Computed values

compound & symmetry & system & method & remark & result \\
\hline
ordered Mg$_{0.125}$Zn$_{0.875}$Se & #216 & Fe interstitial, an ordered alloy & DFT-HSE06 & a lower state may be missing; a further charge may be stable; this method missed its lab check & maximum stable charge state, q$_{max}$ 2 e; q$_{min}$ (lowest stable charge state) 0.00 e \\
ordered AlSb$_{0.75}$As$_{0.25}$ & #215 & N interstitial, an ordered alloy & r2SCAN+rVV10 with HSE06 band edges & a lower state may be missing & maximum stable charge state, q$_{max}$ 1 e; q$_{min}$ (lowest stable charge state) -3 e \\
alpha-Ga2O3 & R-3c & Re on Ga's site & DFT-HSE06 & a further charge may be stable & maximum stable charge state, q$_{max}$ 4 e; q$_{min}$ (lowest stable charge state) 0.00 e \\
B-Ta$_{2}$O$_{5}$ & - & Co-for-Ta substitution & r2SCAN with HSE06 band edges & a further charge may be stable; this method missed its lab check & maximum stable charge state, q$_{max}$ 5 e; q$_{min}$ (lowest stable charge state) -3 e \\
Al2SbAs & P-4m2 & interstitial P, an ordered alloy & r2SCAN+rVV10 with HSE06 band edges & a lower state may be missing & maximum stable charge state, q$_{max}$ 1 e; q$_{min}$ (lowest stable charge state) -1 e \\
2H-MoTe$_{2}$ & - & I-for-Te substitution & DFT-HSE06 & this method missed its lab check & maximum stable charge state, q$_{max}$ 1 e; q$_{min}$ (lowest stable charge state) -1 e \\
zinc-blende ZnS & - & Ti interstitial & r2SCAN with HSE06 band edges & a lower state may be missing; a further charge may be stable & maximum stable charge state, q$_{max}$ 4 e \\
ordered AlSb$_{0.125}$As$_{0.875}$ & #216 & Zn interstitial, an ordered alloy & DFT-HSE06 & a further charge may be stable; a lower state may be missing; this method missed its lab check & maximum stable charge state, q$_{max}$ 2 e; q$_{min}$ (lowest stable charge state) 0.00 e \\
rhombohedral Bi$_{2}$Se$_{3}$ & #166 & O interstitial & DD-RSH-CAM & a lower state may be missing; a further charge may be stable; a charge may not be stable; this method missed its lab check & maximum stable charge state, q$_{max}$ 0.00 e; q$_{min}$ (lowest stable charge state) -2 e \\
ordered Ga$_{0.875}$Al$_{0.125}$As & #216 & Co-for-Ga substitution, an ordered alloy, on the 4a site with 4 As neighbours at a mean 2.46 Å & r2SCAN with HSE06 band edges & a further charge may be stable; this method missed its lab check & maximum stable charge state, q$_{max}$ 0.00 e; q$_{min}$ (lowest stable charge state) -1 e \\
orthorhombic ZrPbO$_{3}$ & - & Pt interstitial & r2SCAN with HSE06 band edges & a lower state may be missing; a further charge may be stable & maximum stable charge state, q$_{max}$ 4 e; q$_{min}$ (lowest stable charge state) -4 e \\
orthorhombic Sb2Se3 & Pnma & Br on Se's site, on the 4c site with 3 Sb neighbours at a mean 2.76 Å & DFT-HSE06 & a lower state may be missing; this method missed its lab check & maximum stable charge state, q$_{max}$ 1 e; q$_{min}$ (lowest stable charge state) -1 e \\
rhombohedral TiBaO$_{3}$ & #160 & Ag interstitial & DFT-HSE06 & a further charge may be stable; a lower state may be missing; this method missed its lab check & maximum stable charge state, q$_{max}$ 3 e; q$_{min}$ (lowest stable charge state) 0.00 e \\
zinc-blende CdTe & F-43m & Sc on Cd's site & DFT-HSE06 & a further charge may be stable; this method missed its lab check & maximum stable charge state, q$_{max}$ 1 e; q$_{min}$ (lowest stable charge state) 0.00 e \\
MgO & - & C-for-O substitution & r2SCAN with HSE06 band edges & a charge may not be stable; the carriers may be the host's own & maximum stable charge state, q$_{max}$ 6 e \\
B1 PbSe & - & Mg interstitial & r2SCAN+rVV10 with HSE06 band edges & a further charge may be stable; a lower state may be missing; this method missed its lab check & maximum stable charge state, q$_{max}$ 2 e; q$_{min}$ (lowest stable charge state) 0.00 e \\